First-principles data

Task: estimate the LAK on r²SCAN geometries result for a Zn atom (neighbours O at 1.90, 2.01, 2.08 and 2.20 Å; nearest metal Zn at 3.04 Å; 3.81 Å from the defect) at an O vacancy (charge +2; the missing O was bonded to 3 Ga; nearest metals Ga at 1.7 Å, Ga at 1.9 Å, Zn at 3.1 Å, Zn at 3.3 Å and Ga at 3.4 Å) in amorphous InGaZnO_x (In/Ga/Zn molar ratio 1/3/2) (remark: such values missed their lab check; a learned potential made the glass; includes a lasting rearrangement of the glass).
Answer: zinc-67 quadrupolar coupling C_Q 40.9 MHz and EFG asymmetry parameter η 0.34

Task: estimate the ωB97M(2)//PBE0-D3(BJ) result for the gas-phase reaction Ge(NMe2)4 + H2S → Ge(NMe2)3(SH) + HNMe2 (remark: not checked against measurements; the barrier from the reactants' complex may be much higher).
Answer: ΔH‡ (298 K), one step, relative to separated reactants 61.6 kJ/mol

Task: estimate the r²SCAN+rVV10 result for the reaction AsH2C(CH3)3(g) → AsHC(CH3)3* + H* (dissociative adsorption) at the two atoms of one dimer (bare Si and bare Si) on otherwise chlorine-covered, 2×1-reconstructed (001) surface of silicon (simulation box cross-sectional area: 2.36 nm2) (remark: this method missed its lab check on barriers).
Answer: activation energy Ea measured from the adsorbed state 0.66 eV, relative energy of the TS (separated reactants = 0) -1.12 eV and Ea (reverse) 1.47 eV

Task: estimate the r²SCAN with semicore states result for an O atom (bonded to 1 In, 2 Ga and 1 Zn at 1.83 to 2.15 Å) in glassy InGaZnO4 (pristine, quenched model 2) (remark: such values missed their lab check; a learned potential made the glass).
Answer: ¹⁷O C_Q -2.73 MHz

Q: What does optB88-vdW//r²SCAN+rVV10 give for an inhibitor layer of butanethiol (bound by BuSH → C4H9S* + ½ H2) on bare (111) face of copper (1.48 nm² of surface per supercell) (remark: r2SCAN+rVV10 missed its lab check on layers' densities and losses)?
A: The areal density at saturation (limit: no sites left, or further molecules bound more than 1.1 eV less strongly than the first) is 6.1 molecules per nm².

Task: estimate the HSE06 ΔSCF on r²SCAN+rVV10 geometries result for a surface Zr atom (bonded to 6 O, and to Cl of the adsorbate; 1.1 Å below the adsorbate-free surface's top heavy atom) beside the adsorbed product of the step O-H* + HfCl4 → O-HfCl3* + HCl on hydroxylated monoclinic ZrO2(001), with 7.5 bridging OH per nm² (coverage 0.93 per nm²) (remark: its lab check passed, but had no case like this; the product may have lower forms; less sure for a transition metal in a compound).
Answer: Zr 3d5/2 BE shift from the substrate signal -0.06 eV

Q: What does HSE06 on r²SCAN geometries give for a Zn atom (bonded to 5 O at 1.96 to 2.19 Å) in amorphous In-Ga-Zn oxide (In:Ga:Zn = 1:3:6) (defect-free, quenched sample 4) (remark: such values missed their lab check; a learned potential made the glass)?
A: The zinc-67 quadrupolar coupling C_Q is 22.0 MHz.

Task: estimate the r²SCAN-D4//ωB97X-D3(BJ) result for the gas-phase ion-pair formation e⁻ + Te(OMe) → Te⁻ + OCH3⁺ (rearranged) + e⁻ (remark: not checked against measurements).
Answer: 0 K thermochemical threshold energy 7.53 eV

Q: What does PBEsol on rescaled r²SCAN geometries give for H migration by the interstitial mechanism in TiSi2 in Cmcm (remark: not checked against measurements)?
A: The diffusion barrier in the (010) plane without zero-point correction is 0.25 eV and the Em in the (010) plane (incl. r2SCAN ZPE) is 0.21 eV.

Task: estimate the r²SCAN+rVV10//rev-vdW-DF2 result for the reaction Ru(C6H6)(chd)(g) + 1/2 Si2H6(g) → RuSi(s) + 2 C6H6(g) + 5/2 H2(g) (chd: 1,3-cyclohexadiene) (remark: this method missed its lab check, putting depositions too far uphill).
Answer: E_elec(products) − E_elec(reactants) -2.45 eV, reaction Gibbs energy at 200 °C with all gaseous species at partial pressures of 1 bar -4.48 eV, reaction Gibbs energy at 300 °C with all gaseous species at partial pressures of 1 bar -4.84 eV and reaction Gibbs energy at 400 °C with all gaseous species at partial pressures of 1 bar -5.21 eV

Task: estimate the optB88-vdW//rev-vdW-DF2 result for the reaction CH3C(CH2)C(CH3)CH3* → dmbd* + H* on Al-terminated RuAl(100) (dmbd: 2,3-dimethylbutadiene) (remark: the same calculation in rev-vdW-DF2 missed its lab check).
Answer: Ea from the adsorbed reactant 1.24 eV

Task: estimate the r²SCAN+rVV10//rev-vdW-DF2 result for the elementary step acac* + CH3OH* -> Hacac* + CH3O* on the Mo(111) surface (Hacac: acetylacetone (enol), acac: acetylacetonate) (remark: not checked against measurements).
Answer: surface reaction energy ΔE, each adsorbate in its own cell -0.08 eV